Calculated properties

CoCrMoO6 [P42nm]
functional: r2SCAN+rVV10
net spin moment: 0.00 μB/atom

cubic NiSnS [P213, no. 198]
functional: GGA-PBE
net spin moment: 0.00 μB/atom

wolframite-type MgMoO4 [P2/c]
functional: GGA-PBE
net spin moment: 0.00 μB/atom

cubic Rb2LiYF6 [Fm-3m, no. 225]
functional: HSE
net spin moment: 0.00 μB/atom

tetragonal ordered Ga0.5Al0.5Sb [P-4m2, no. 115]
functional: LDA
net spin moment: 0.00 μB/atom

tetragonal NaF2 [I4/mmm, no. 139]
functional: r2SCAN+rVV10
net spin moment: 0.00 μB/atom

BaHg2O2Cl2 [Cmmm]
functional: HSE
net spin moment: 0.00 μB/atom

tetragonal Pd4Pt8Te5 [I4/mmm, no. 139]
functional: r²SCAN
net spin moment: 0.00 μB/atom

orthorhombic NaCuHf2Se5 [Cmcm, no. 63]
functional: HSE
net spin moment: 0.00 μB/atom

La2Pd2Sn [P4/mbm]
functional: r²SCAN
net spin moment: 0.00 μB/atom

Hf2Re3Os [Ama2]
functional: r²SCAN
net spin moment: 0.00 μB/atom

HeFeF3 [Pm-3m]
functional: r2SCAN+U
net spin moment: 0.00 μB/atom

rhombohedral Cs2LiMoCl6 [R-3, no. 148]
functional: r2SCAN+U+rVV10
net spin moment: 0.00 μB/atom

orthorhombic BeIBr [Cmc21, no. 36]
functional: HSE06+D3
net spin moment: 0.00 μB/atom

hexagonal ScPtIn [P-62m, no. 189]
functional: GGA-PBE
net spin moment: 0.00 μB/atom

LaC6 [R-3m]
functional: r²SCAN
net spin moment: 0.00 μB/atom